First-principles data

With PET-OMAD-S (machine-learned potential), we obtain for Al2Ga2P3Sb (space group C2, #5) (fixed Ga2Al2As3Sb cell) (remark: without LO-TO splitting) a highest optical phonon frequency at Γ of 372 cm-1.
Calculations on ordered Al0.2Ga0.8N (space group I4/m, #87) with GGA-PBEsol (remark: without LO-TO splitting) yield a highest optical phonon frequency at Γ of 599 cm-1.
Calculations on Ca4BiTe2Br (space group I4/mmm) (at 2 GPa) with SOGGA11 (remark: without LO-TO splitting) yield a highest optical phonon frequency at Γ of 193 cm-1.
Calculations on Zn4SeSPo2 (space group I-4, #82) (+2% uniaxial strain parallel to [110]) with HSE06 hybrid DFT (remark: without LO-TO splitting) yield a highest optical phonon frequency at Γ of 272 cm-1.